Computed values

Compound  Space group  Case  Method  Remark  Result
gaseous ZnH(NMe2)  -  name: (dimethylamido)hydridozinc  binary-encounter-Bethe (BEB) theory on G0W0 levels//ωB97X-D3(BJ)  not checked against measurements  total electron-impact ionization cross section at 50 eV 11.1 Å²; total electron-impact ionization cross section at 70 eV 11.9 Å²; total electron-impact ionization cross section at 100 eV 11.8 Å²; total electron-impact ionization cross section at 200 eV 9.84 Å²; total electron-impact ionization cross section at 500 eV 6.19 Å²; total electron-impact ionization cross section at 1000 eV 3.91 Å²
OH/H-terminated Ge(100)-(2×1) (one of each per dimer, all OH on the same side of the dimer row)  -  Si atom (in Cl3Si; bonded to 3 Cl, and to O of the surface) of reacted SiHCl3 (split into Cl3HOSi (with OH from the slab, with no bond to the surface) and H (on Ge)), surface concentration Γ = 0.78 nm⁻²  HSE06 ΔSCF on r2SCAN+rVV10 geometries  its lab check passed, but had no case like this; other products may be lower  Si 2p3/2 binding energy (referenced to the vacuum level of the adsorbate-free surface, calibrated to one measured line) 108.41 eV
baddeleyite-type hafnium oxide  -  complex formed by Si replacing Hf and C replacing O, charge -1, spin 1/2, on the O site with 4 Hf at a mean 2.20 Å, about C1 symmetry, nucleus: O with 1 Si at 1.66 Å and 2 Hf at 2.06 to 2.14 Å, 2.74 Å from the atom with the most spin  HSE06  this charge is never the stable one  Fermi contact hyperfine coupling a_iso of ¹⁷O -6.54 MHz; ¹⁷O anisotropic hfi parameter (A∥ − a)/2 -2.28 MHz; oxygen-17 quadrupole coupling constant (QCC) -2.25 MHz; EFG asymmetry parameter η 0.58; spin density integrated over the atom's Voronoi cell 0.014 electrons; integrated s spin density inside the atomic PAW sphere 0.001 electrons
N2O(ads) → NO(ads) + N(ads) on acetylacetonate-covered Mo(110) (2.3 ligands/nm²)  -  1.75 nm² cell, acac: acetylacetonate  optB88-vdW//rev-vdW-DF2  not checked against measurements; the layer rearranges into a higher form than its reference, and a lower one may exist; an adsorbed state may be short-lived; it may split as it lands; the layer has a lower arrangement that the search missed  ΔrE for separately adsorbed species -1.77 eV
Au(001)/P4mm-PbZr0.5Ti0.5O3(001)/Au(001) junction in short circuit  -  17 cation layers thick, (Zr,Ti)O2-terminated, ordered alloy, fcc Au electrodes strained to the film, abrupt single-domain model  r2SCAN+rVV10  not checked against measurements; sensitive to the k-mesh  out-of-plane internal field E_int in the film (positive if parallel to the polarization) -3.6 MV/cm
carbon  Fd-3m  substitutional Fe, charge -1, spin 1/2, about C3v symmetry, nucleus: C with 3 C at 1.49 Å and 1 Fe at 1.75 Å, 1.75 Å from the atom with the most spin  DD-PBE0 on HSE06 geometries  -  carbon-13 contact hyperfine coupling -4.79 MHz; ¹³C anisotropic hyperfine parameter b (A∥ = a + 2b) 18.0 MHz; spin density integrated over the atom's Voronoi cell 0.133 electrons
oxygen vacancy (V_O) in low-density amorphous InGaZnO4 (ρ = 5.24 g/cm³)  -  sample #2, 168 atoms  r2SCAN + transition-state theory  a learned potential made the glass; not checked against measurements  log10 of the diffusion pre-exponential factor D0 in cm²/s, charge state +2, 100 to 400 °C -2.0
cobalt  P6_3/mmc  triangular Co islands of 6 atoms on the (0001) surface, no reconstruction, monatomic height, on regular lattice sites, (6×6) surface cell, bounded by A-type (square microfacet) and B-type (triangular microfacet) steps, respectively  r2SCAN+rVV10 on rescaled PBEsol geometries  not checked against measurements; a single point with large forces left, so relaxing it would change the energy; includes the corners and the periodic images  relative energy of the island with A-type edges with respect to the one with B-type edges 193 meV; energy difference between A-step and B-step islands (EA − E_B) per atomic spacing of perimeter 18.5 meV
gas-phase dissociative ionization e⁻ + FeCpMe(CO)2 → FeCp(CO)2⁺ + CH3 + 2 e⁻  -  -  ωB97M-V//ωB97X-D3(BJ)  not checked against measurements  Eth (thermochemical, 0 K) 8.64 eV
reaction Ni(CH3C(O)CHC(CH2)O)(acac)* → Ni(acac)* + CH3C(O)CHC(CH2)O* on Si-terminated NiSi2(111)  -  acac: acetylacetonate  harmonic transition-state theory on RPBE//rev-vdW-DF2  the barrier may be far too high, as the path may not begin at the reactant's lowest pose  log10(k1/s⁻¹), forward step, T = 200 °C 13.0; log10(k1/s⁻¹), forward step, T = 300 °C 13.1; log10(k1/s⁻¹), forward step, T = 400 °C 13.1; log10 of the backward rate constant in site⁻¹ s⁻¹ at 300 °C and unit coverages 5.2
tantalum  Im-3m  random distribution of Hf on the Ta sublattice, 12.0 defects per 100 lattice sites, static lattice, directionally averaged  PBEsol + Kubo-Greenwood  -  residual electrical resistivity 11.1 μΩ·cm; residual electrical resistivity normalized by defect concentration 0.92 μΩ cm per % of sites
hydroxyl-terminated α-Al2O3(0001) (15.3 μ-OH/nm²)  -  band of the O-H stretch of OH bonded to two Al (the lower in wavenumber of 2 such; one mode per cell) at the reacting site before the step O-H* + Si(nPr)Cl3 → O-Si(nPr)Cl2* + HCl, cell area 1.4 nm²  PBEsol  -  mean length of the bonds involved in the stretch 0.973 Å
OH-terminated m-ZrO2(-111) (4.5 bridging OH nm⁻²)  -  surface Zr atom (bonded to 6 O, and to I of the adsorbate; 1.7 Å below the adsorbate-free surface's top heavy atom) beside reacted HI (split into I (on Zr) and H (on O)), surface concentration Γ = 0.75 nm⁻²  HSE06 ΔSCF on r2SCAN+rVV10 geometries  its lab check passed, but had no case like this; its calibration, in a metal, may not carry over; other products may be lower; less sure for a transition metal in a compound  Zr 3d5/2 binding energy (referenced to the vacuum level of the adsorbate-free surface, calibrated to one measured line) 186.16 eV
Si(110), with one H on each top Si atom  -  etch step (*Si)(*SiH)2Si• + Cl2(g) → (*Si)(*SiH)2SiCl + Cl(g) (the dangling bond taking Cl from Cl2), 1.25 nm² cell  HSE06-D3(BJ)//r2SCAN+rVV10  not checked against measurements; other bonds change too; without the halogen atom's spin-orbit coupling  reaction energy from separated reactants to separated products -1.63 eV; energy of the adsorbed products relative to the separated reactants -3.33 eV
H loss from Si2H6* to give SiH3SiH2* and H* on the Si-terminated (112) facet of tetragonal-phase WSi2 already carrying 6.4 Br adatoms per nm²  -  surface cell area 1.24 nm²  harmonic transition-state theory on rev-vdW-DF2  this method missed its lab check on clean surfaces' barriers; the layer has a lower arrangement that the search missed; the saddle has no imaginary mode on a rigid slab; the surface itself rearranges; the saddle is mainly another motion than the bond's breaking  log10 of the reactive sticking coefficient at 300 °C, neglecting site blocking by the layer -10.4
titanium carbide  Fm-3m  iodine trapped by the titanium vacancy, I neighboring 6 C, incl. Ti vacancy formation, μ_I from I2(g), μ_Ti from pure Ti  PBEsol on rescaled r2SCAN geometries  not checked against measurements  heat of solution without zero-point correction 9.39 eV; ZPE-corrected solution energy (ZPE from r2SCAN) 9.41 eV
wurtzite BeO with Zn on 33.3% of the cation sites  -  stress-free, one quasi-random Be32Zn16O48 cell, uniform polarization reversal through the layered hexagonal structure  PBEsol  -  spontaneous polarization Ps (half the switched charge along c) 108.8 μC/cm²
reaction TiI4* → TiI3* + I* on Al-terminated γ-TiAl(110) precovered with 3.7 CH3CH(CH2)CH3 per nm²  -  surface cell area 1.37 nm²  harmonic transition-state theory on r2SCAN+rVV10//rev-vdW-DF2  the same calculation in rev-vdW-DF2 missed its lab check on clean surfaces' barriers; the surface itself rearranges; the energy of spin polarization is rev-vdW-DF2's; an adsorbed state may be short-lived; the layer rearranges into a higher form than its reference, and a lower one may exist; may include a further rebuilding of the surface; the slab's lower magnetic state isn't used; may be too fast, as any rise to the separated fragments isn't counted; DFT didn't follow the whole path  log10(k1/s⁻¹), forward step, T = 200 °C -1.7; log10(k1/s⁻¹), forward step, T = 300 °C 0.6; log10(k1/s⁻¹), forward step, T = 400 °C 2.2
bixbyite yttrium oxide  -  Co replacing Y, charge +2, spin 3, on the Y site with 6 O at a mean 2.28 Å, about C1 symmetry, nucleus: O with 1 Co at 1.83 Å and 3 Y at 2.40 to 2.46 Å, 1.83 Å from the atom with the most spin  r2SCAN on HSE06 geometries  a lower, rearranged state exists; in a test radical the isotropic part was over 25% off the all-electron value  Fermi contact hyperfine coupling a_iso of ¹⁷O -14.9 MHz; ¹⁷O anisotropic hfi parameter (A∥ − a)/2 -2.67 MHz
amorphous Ga-Zn mixed oxide with a molar Ga-to-Zn ratio of 1:5  -  H atom (of a hydroxyl; nearest O at 0.977 and 1.91 Å; its O has Zn at 1.98 Å (which has 4 O), Zn at 2.07 Å (5 O), Zn at 2.40 Å (5 O)) at interstitial H (charge +1; as a hydroxyl; nearest metals Zn at 2.4 Å, Zn at 2.5 Å, Zn at 2.6 Å, Zn at 2.8 Å and Zn at 2.8 Å)  r²SCAN  such values missed their lab check, which had only other elements; a learned potential made the glass  ²H quadrupole coupling C_Q (eQV_zz/h) 0.258 MHz; EFG asymmetry parameter η 0.03
C replacing Si near the interface between nitrided SiO2 and the 4H-SiC(11-20) substrate  -  in 4H-SiC at 2.3 Å from interface 1, a (3C, 1N)-coordinated site  HSE06  one site in one model; one charge is only metastable; this method missed its lab check; includes rebonding  vertical charge transition level (charge -1 to 0) above the valence-band maximum of 4H-SiC 1.92 eV; energy gained by relaxing the defect in charge state 0 from the geometry of charge state -1 1.53 eV; mass-weighted displacement ΔQ between charge states 0 and -1 5.0 amu^½ Å
am-In2O3  -  In atom (neighbours O at 2.06, 2.10, 2.15, 2.17 and 2.18 Å; nearest metal In at 2.93 Å; 2.42 Å from the defect) at an O vacancy (charge +2; the missing O was bonded to 4 In; nearest metals In at 2.4 Å, In at 2.4 Å, In at 2.4 Å, In at 2.5 Å and In at 3.1 Å)  LAK ΔSCF on r2SCAN geometries  not checked against measurements; a learned potential made the glass; without the cell's charged background, about 0.2 eV higher per unit of positive charge  In 3d core-level shift (CLS) from the mean In binding energy in the pristine film 0.03 eV
(101) face of α-cristobalite (SiO2) bearing 4.9 single silanols (≡Si–OH) per square nanometre  -  reaction Ga-O-H* + SiH(NMe2)3 → Ga-O-SiH(NMe2)2* + HNMe2 (next cycle's ligand exchange; following O-H* + GaMe3 → O-GaMe2* + CH4 and then O-GaMe2* + H2O → O-GaMe(OH)* + CH4 and then O-GaMe(OH)* + H2O → O-Ga(OH)2* + CH4; the grafted Ga is bonded to one O and one OH of the surface), 1.63 nm² supercell  r2SCAN+rVV10  not checked against measurements; the starting surface has a lower form  reaction energy from separated reactants to separated products -1.29 eV; reaction energy from separated reactants to separated products at the most favorable site found -1.35 eV
Zn2SnO4 (P4122) doped with Si on 3.12% of the Zn sites (7.7×10²⁰ cm⁻³)  -  periodic supercell, dopant charge state q = 0, site next to 4 O, undoped r2SCAN cell parameters, site point group 2, SOC not included  TASK on r2SCAN geometries  the same calculation in HSE06 missed its lab check; another form is close in energy, and other methods may prefer it  m*_opt ∥ c (undoped host, rigid bands, same n) 0.482 m_0; m_opt,⊥c (undoped host, RBA, matched electron concentration) 0.489 m_0